Task: estimate the DFT (r2SCAN) result for CsKMoOF5 in Imm2 (remark: doubtful).
Answer: mean electron mass 6.39 m_e

Q: What does GLLB-SC give for H4NI in P4/nmm?
A: The mean electron mass is 0.34 m_e.

Q: What does DFT (r2SCAN) give for KRb3Ge2I8 in Amm2, No. 38?
A: The mean electron mass is 0.15 m_e.

Q: What does r²SCAN+D3(BJ) give for SrYAuSe3 in P21/m, No. 11?
A: The mean electron mass is 0.26 m_e.

Task: estimate the AM05 result for CdHg3Ge2Te8 in C2.
Answer: mean electron mass 0.10 m_e

Q: What does DFT (r2SCAN) give for Ti3SiO8 in P3m1, No. 156?
A: The mean electron mass is 1.31 m_e.

Task: estimate the HLE16 result for Cs3RbAg2PAs in Pm, No. 6.
Answer: mean electron mass 0.43 m_e

Task: estimate the rev-vdW-DF2 result for a 2D sheet of bulk Janus 2H-MoSSe (1 monolayer).
Answer: mean electron mass 0.54 m_e

Task: estimate the DFT (r2SCAN) result for K2PdSSe in Cm, No. 8 (remark: doubtful).
Answer: mean electron mass 0.61 m_e

Q: What does DFT (LDA) give for a 2D sheet of InSb3S6 in P21/m, No. 11 (2-layer) (remark: doubtful: the cells may differ in a second way, such as a distortion that only some of them made, so their differences needn't come from the stated change)?
A: The mean electron mass is 0.35 m_e.

Task: estimate the DFT (PBEsol) result for Zn2Cd3HgS4Se2 in P1.
Answer: mean electron mass 0.08 m_e

Q: What does hybrid DFT (HSE06) give for SrMgZnSb2O8 in P3, No. 143?
A: The mean electron mass is 0.44 m_e.